First-principles data

compound; space group; system; method; remark; result
adsorbate-free Ru(0001); -; C atom (bonded to 3 H and C) of intact adsorbed BuSH, surface coverage 0.99 nm⁻²; RPBE ΔSCF on r2SCAN+rVV10 geometries; "not checked against measurements; at best metastable, as a reacted form is lower; the hole is probably overscreened in this small cell"; core-level C 1s binding-energy shift (relative to C bonded to 3 H and C in gaseous BuSH, after adding the adsorbate-free surface's work function) -0.92 eV
monoclinic (P21/c) ZrO2 with La on 6.25% of the cation sites and compensating vacancies on 1.56% of the O sites, with the dopants filling adjacent cation planes in turn, normal to the polar phase's c axis; -; stress-free, Zr30La2O63 cell; r2SCAN+rVV10; -; "mean static dielectric constant at fixed strain 20.3; lowest principal static dielectric constant at constant strain 16.9; intermediate principal clamped static permittivity ε^S 21.2; highest principal static relative permittivity at constant strain 22.8"
gas-phase reaction Mo(OiPr)6 → Mo(OH)(OiPr)5 + propene; -; -; transition-state theory on ωB97M-V//PBE0-D3(BJ); not checked against measurements; "log10[k∞(200 °C)/s⁻¹] -11.3; log10[k∞(300 °C)/s⁻¹] -7.0; log10[k∞(400 °C)/s⁻¹] -3.9"
missing O atom near the interface of amorphous HfO2 with amorphous InGaZnO4; -; 0.5 Å into the amorphous InGaZnO4 from interface 2, total charge +2, reaction: H in the O vacancy + H on a nearby anion → the vacancy + H2; r2SCAN meta-GGA; "one path at one site in one model; the reactants have a lower arrangement; not checked against measurements"; "forward energy barrier 0.48 eV; energy change of the reaction (products minus reactants) 0.24 eV"
the aqueous cleavage of the Si-O bond of Si(CH=CH2)(OH)2-OSiH3 (a cluster model of a low-k film or a silane's monolayer) by water (helped by H3PO4); -; 3 further explicit waters, etchant at 1 mol/L, associative path; r2SCAN-D4/SMD//B3LYP-D4; this method missed its lab check; "ΔG‡ at 25 °C (maximum rise in G from the reactants or any prior minimum) 72.7 kJ/mol; log10 of the Eyring rate constant per bond (s⁻¹) at 25 °C and 1 M etchant 0.0"
m-HfO2 (010) slab in vacuum (P21/c, 6 cation layers); -; 1 O replaced by NH on each surface per 26 Å² cell; HSE06 on r2SCAN+rVV10 geometries; "not checked against measurements; sensitive to the arrangement of H; the k-mesh can miss a band edge"; "mean ionization potential (IP) of the top and bottom surfaces 7.07 eV; electron affinity averaged over both surfaces 2.36 eV; calculated energy gap (counting any surface states) 4.72 eV"
amorphous Al2O3 sandwiched between TiN(001) electrodes with 5.2 additional O atoms/nm²; -; "O atom (bonded to 1 Ti at 1.79 Å and 2 Al at 1.93 to 1.97 Å; 3.0 Å from the defect's centre; 1.9 Å into the amorphous Al2O3 from the electrode's outer plane) at O on N's site (in the electrode's outer plane) in a stack"; r2SCAN meta-GGA; "one small model of the interface; the stack has a lower, rebuilt form"; "Bader atomic charge Q_B(O) in the electronic ground state -1.39 e; change in the atom's electron count on creating its core hole, for bands within about 1 eV of the Fermi level 0.00"
La2O3 (0001) (hexagonal, hydroxylated, 10.0 OH/nm²); -; reaction O-H* + Hf(NEtMe)4 → O-Hf(NEtMe)3* + HNEtMe (first ligand exchange), 1.20 nm² surface cell; rev-vdW-DF2//r2SCAN+rVV10; r2SCAN+rVV10 missed its lab check on barriers; energetic span δE, max(E_j − E_i) with state j after state i, desorption included 0.34 eV
clean TiN (100) facet; -; "reaction [C6H13S]* + MoO2Cl2 → Cl* + [C6H13S]MoO2Cl at a full inhibitor layer of hexanethiol (bound by HexSH → C6H13S* + ½ H2; 5.6 per nm²), less one molecule per cell,, 1.78 nm² supercell, gas pressure 10 Pa"; transition-state theory on rev-vdW-DF2//r2SCAN+rVV10; "not checked against measurements; a lower path may exist; from a constrained structure, not a true saddle; its electronic state is in doubt; the top may be a constrained point on the way into the layer; with estimated vibrations"; "Arrhenius activation energy of the surface reaction starting from the adsorbed state at 400 °C 2.75 eV; log10 of the rate constant from the adsorbed state in s⁻¹ at 400 °C -5.8; log10 of the back-reaction rate constant in s⁻¹ at 400 °C 10.0; log10 of the reactive uptake coefficient at 400 °C -5.3"
α-germanium selenide; Pnma; P_i center; DD-RSH-CAM; this charge state isn't settled; "nearest-neighbour distance d_NN of P (neighbour: Se), charge +3 2.21 Å; nearest-neighbour distance d_NN of P (neighbour: Se), charge +2 2.21 Å; nearest-neighbour distance d_NN of P (neighbour: Se), charge 0 2.18 Å; nearest-neighbour distance d_NN of P (neighbour: Se), charge -1 2.19 Å"
monoclinic gallium oxide; -; Zn_Ga–C_O pair, charge +3, at a 4-fold site of Ga and a 3-fold site of O, C1 symmetry, local vibrational mode: the 3rd highest of 3, mostly of atoms other than the defect's C; RPBE at r2SCAN's lattice; its lab check passed, but had no case like this; harmonic vibrational frequency 1032 cm^-1
Mo segregant at the Ti-terminated Ru(0001)/TiN(111) coincidence interface; -; one impurity atom per 1.01 nm², near-coincidence match of 16:13 surface cells, in-plane rotation 13.9°, misfit accommodated by straining TiN 0.3% and 0.3%; r2SCAN meta-GGA; "not checked against measurements; an idealized interface, with no sites tried inside the TiN"; minimum segregation energy over all sites, relative to a substitutional site in bulk Ru (negative if bound) -0.11 eV
the reaction Mo(CH2CHCH2)(Cp)* → Mo(CH2CHCH2)* + (Cp)* on Mo(321); -; -; harmonic transition-state theory on rev-vdW-DF2; "this method missed its lab check on barriers; the barrier may be too low, as DFT didn't follow the whole path; the barrier may be far too high, as the path may not begin at the reactant's lowest pose"; "log10 of the rate constant of the forward reaction in s⁻¹ at 200 °C 2.9; log10 of the rate constant of the forward reaction in s⁻¹ at 300 °C 4.8; log10 of the rate constant of the forward reaction in s⁻¹ at 400 °C 6.2; log₁₀(k_−1/s⁻¹), reverse step, per site with θ = 1 for each reacting adsorbate, T = 300 °C 2.7"
P42/nmc-phase HfO2 whose cation sites are 6.25% Be and whose O sites are 3.12% vacant, the vacancies compensating the dopant; -; zero external stress, random alloy modelled by one Hf30Be2O62 SQS; r2SCAN+rVV10; "not checked against measurements; the tetragonal cell is distorted, and is tetragonal only on average"; mean optical dielectric constant 4.59
amorphous In-Ga-Zn oxide (In:Ga:Zn = 1:3:2); -; "Ga atom (bonded to 4 O; 2.71 Å from the defect) at an O vacancy holding two H (charge 0; as two H on metals; the missing O was bonded to 1 In, 1 Ga and 2 Zn; nearest metals Zn at 1.7 Å, Ga at 1.9 Å, Zn at 2.3 Å, In at 2.4 Å and Zn at 3.5 Å)"; r2SCAN meta-GGA; "not checked against measurements; a learned potential made the glass; with the core hole its sign may differ"; "initial-state Ga 1s core-level binding energy shift relative to the Ga average in the defect-free film 0.27 eV; defect-induced initial-state shift in the Ga 1s binding energy of the same atom 0.00 eV"
reaction C2* → 2 C* on Si-terminated C54-TiSi2(111); -; -; harmonic transition-state theory on rev-vdW-DF2; "this method missed its lab check on barriers; the surface itself rearranges"; log₁₀(k_−1/s⁻¹), reverse step, per site with θ = 1 for each reacting adsorbate, T = 300 °C 0.0
clean (110)-oriented RuAl surface; -; "surface Ru atom (bonded to 6 Al and 4 Ru, and to Al of the adsorbate; level with the adsorbate-free surface's top heavy atom) beside reacted AlCl3 (split into AlCl2 (on Ru) and Cl (on Al and Ru)), surface coverage 1.00 nm⁻²"; r2SCAN ΔSCF on r2SCAN+rVV10 geometries; "its lab check passed, but had no case like this; its calibration, in a metal, may not carry over; other products may be lower"; BE(Ru 3d5/2) relative to the Fermi edge with single-line experimental calibration 278.72 eV
product adduct in the gas-phase ligand-exchange reaction of RuCl2(CO)3 with Si2H6 to give RuHCl(CO)3 and SiH3SiH2Cl; -; calculated as a singlet; PBE0-D3(BJ)//ωB97X-D3(BJ); not checked against measurements; enthalpy at 298 K with respect to the infinitely separated reactants -99.5 kJ/mol
amorphous Al2O3 film surface with an areal OH density of 7.2/nm²; -; "reaction [C6H6N]* + Mo(PhEt)2 → [C6H6N]Mo(PhEt)* + PhEt (Mo(PhEt)2 = bis(ethylbenzene)molybdenum) at a full inhibitor layer of aniline (bound by aniline + OH* → C6H6N* + H2O; 4.5 per nm²), less one molecule per cell,, 1.11 nm² supercell"; r2SCAN+rVV10; "not checked against measurements; one patch of a glass that a learned potential made; the slab has a lower form"; reaction energy between isolated reactants and isolated products 1.18 eV
interstitial H in a stack of monoclinic HfO2(001) between TaN(001) electrodes; -; 1.8 Å from the electrode's outer plane at interface 1, 7.5×10¹³ per cm²; LAK; "one site in one model; includes a wider rearrangement of the stack; not checked against measurements"; E_f at the electrode's E_F (H2 molecule reference) -1.00 eV
bridged organosilica glass (SiCOH) with 25% CH2 and 75% O bridges (simulated as Si32C16O48H32); -; reaction Si-C + HF → Si-F + H-C of one molecule with one Si-C bond, representative scissile bond of 1.86 Å, attacked Si center bearing 2 O and 2 C, departing C bearing 2 H and 2 Si, angled 108°, 110° and 118° from that bond; r2SCAN+rVV10; "barely checked against measurements; the glass is a bond-switching model; probably about 0.2 eV too low, to judge by coupled cluster on molecules"; "ΔE‡ (relative to the separated gas molecule and glass) 1.49 eV; activation energy E_a from the lowest-energy pre-reaction state at the bond 2.04 eV"
Si (silicon); Fd-3m; interstitial H at the Lomer edge dislocation, Burgers vector 1/2⟨110⟩, line along ⟨110⟩, glide plane (001), core structure: 5/7 ring, one defect per 15.4 Å of line; r2SCAN meta-GGA; the crystal between the cell's cores is strongly sheared; "distance between H and its closest neighboring atom at the core, charge 0 1.71 Å; q_Löwdin(H) at the dislocation core, defect charge q = 0 -0.08 e; Hirshfeld moment on the H atom at the dislocation core (q = 0) 0.03 μ_B; distance from the dislocation core center to the most stable site, q = 0 2.6 Å; Voronoi excess volume, before segregation, of its most favourable core site at charge 0 9.9 %"
interstitial O2 in amorphous InGaZnO_x (In:Ga:Zn = 4:1:1); -; averaged over sites adjacent to voids, E_F at the CBM, relative to O2 gas; r2SCAN meta-GGA; "a learned potential made the glass; not checked against measurements, and a related check on crystals missed; without dispersion"; "formation energy at charge 0 0.65 eV; formation energy at charge -1 0.31 eV; formation energy at charge -2 0.15 eV"
As dangling bond (backed by two Ga and one As) near the interface of Al2O3 on As-terminated GaAs(001); -; 1.2 Å into the GaAs from interface 1, the upper As-terminated (001) face of GaAs against Al2O3, total charge 0, reaction: As• + H2 → As-H + H; HISS; "one path at one site in one model; the dangling bond's spin starts on another atom; the released atom ends up bonded, not free; not checked against measurements"; "energy of the reaction-path starting point relative to the neutral dangling bond and H2 at infinite separation -0.26 eV; energy change from the isolated neutral dangling bond and gaseous H2 to the final state -0.22 eV; ΔE_rxn (separated reactants → separated products) 1.57 eV"